Calculated properties

r2SCAN+rVV10 gives a surface O atom (bonded to 3 Al, and to Zn of the adsorbate; 0.2 Å below the adsorbate-free surface's top heavy atom; one of 3 alike) beside reacted ZnEt2 (split into C2H5Zn (on O) and C2H5 (on Al)) on clean α-Al2O3(0001) (coverage 0.73 per nm²) (remark: other products may be lower) a smallest bond length d(O–Al) of 1.73 Å, a longest O-Al bond distance of 1.97 Å and a surface–adsorbate O–Zn bond length of 2.15 Å.